First-principles data

Formula, Case, Theory, Remark, Result
α-cristobalite SiO2(101) with single silanols (one OH per surface Si) at 4.9 per nm², "reaction O-BCl2* + H2O + H2O → O-BCl(OH)* + HCl + H2O (co-reactant's ligand exchange; following O-H* + BCl3 → O-BCl2* + HCl; the grafted B is bonded to one O of the surface), 1.63 nm² cell", r2SCAN+rVV10, -, Bader atomic charge Q(B) of the reacting atom in the transition-state structure 2.29 e; Bader atomic charge Q(Cl) of the reacting atom in the transition-state structure -0.66 e
monolayer h-BN, "reaction HfCl4 → HfCl3* + Cl* (dissociative adsorption), 1.35 nm² cell", r2SCAN+rVV10, the saddle may be that of another motion; charges from the smooth valence density, effective Bader charge at the TS geometry of the B atom taking part in the reaction 2.23 e; effective Bader charge at the TS geometry of the N atom taking part in the reaction -2.24 e; effective Bader charge at the TS geometry of the Hf atom taking part in the reaction 2.31 e; effective Bader charge at the TS geometry of the Cl atom taking part in the reaction -0.73 e
bare W(110), "reaction HBpin → B(pin)* + H* (HBpin = pinacolborane), 1.13 nm² cell", r2SCAN+rVV10, -, "Bader atomic charge of the B atom taking part in the reaction, at the transition state 1.19 e; Bader atomic charge of the H atom taking part in the reaction, at the transition state -0.35 e"
clean Rh(111), "reaction BCl3 → BCl2* + Cl* (dissociative adsorption), 0.99 nm² cell", r2SCAN+rVV10, r2SCAN+rVV10's magnetism here may be an artefact, Bader atomic charge Q(B) of the reacting atom in the transition-state structure 1.44 e; Bader atomic charge Q(Cl) of the reacting atom in the transition-state structure -0.45 e